Calculated properties

compound  method  log10 of the oxide selectivity
SiH2Cl2 molecule at 200 °C  B3LYP-D3(BJ) saddle energies with OrbMol vibrations in transition-state theory  -4.64
BMe(C(F)F)Cl, 100 °C  B3LYP-D3(BJ) energies with OrbMol vibrations in transition-state theory  -5.28
(dimethylamino)dimethylsilane at 150 °C  B3LYP-D3(BJ) saddle energies with OrbMol vibrations in transition-state theory  9.42
Ge(tBu)Cl2(NMe2), 200 °C  B3LYP-D3(BJ) saddle energies with OrbMol vibrations in transition-state theory  2.19
HMe2GeNMe2 precursor at a temperature of 100 °C  B3LYP-D3(BJ) energies with OrbMol vibrations in transition-state theory  12.3
SnMe(NMe2)2(NHiPr), 100 °C  B3LYP-D3(BJ) saddle energies with OrbMol vibrations in transition-state theory  8.07
SiMe(iPr)(NMe2)2, 240 °C  B3LYP-D3(BJ) energies with OrbMol vibrations in transition-state theory  9.09
GeMe3(OMe), 200 °C  B3LYP-D3(BJ) energies with OrbMol vibrations in transition-state theory  6.87
GeH2(NMe2)2, 100 °C  B3LYP-D3(BJ) energies with OrbMol vibrations in transition-state theory  8.70
SiMe3(NiPr2), 250 °C  B3LYP-D3(BJ) energies with OrbMol vibrations in transition-state theory  9.60
dimethylamidogermanium(IV) trichloride at a temperature of 450 °C  B3LYP-D3(BJ) saddle energies with OrbMol vibrations in transition-state theory  0.17
tris(dimethylamino)methylsilane at 250 °C  B3LYP-D3(BJ) energies with OrbMol vibrations in transition-state theory  9.98
tetrakis(dimethylamido)titanium(IV) at 180 °C  B3LYP-D3(BJ) energies with OrbMol vibrations in transition-state theory  8.64
SiH2(NMe2)(NEt2), 120 °C  B3LYP-D3(BJ) energies with OrbMol vibrations in transition-state theory  10.0
SiCl4 molecule at 450 °C  B3LYP-D3(BJ) energies with OrbMol vibrations in transition-state theory  -2.74
B(C(F)(F)C(F)(F)F)Cl2, 100 °C  B3LYP-D3(BJ) energies with OrbMol vibrations in transition-state theory  -6.63
SiMe3(NMe2), 140 °C  B3LYP-D3(BJ) energies with OrbMol vibrations in transition-state theory  10.6
tris(dimethylamino)methylsilane at 140 °C  B3LYP-D3(BJ) energies with OrbMol vibrations in transition-state theory  12.7
SiMeCl2(NMe2), 400 °C  B3LYP-D3(BJ) saddle energies with OrbMol vibrations in transition-state theory  -0.91
BMe2Cl, 150 °C  B3LYP-D3(BJ) saddle energies with OrbMol vibrations in transition-state theory  -4.53
(Me2N)2GeH2 (T = 140 °C)  B3LYP-D3(BJ) saddle energies with OrbMol vibrations in transition-state theory  7.78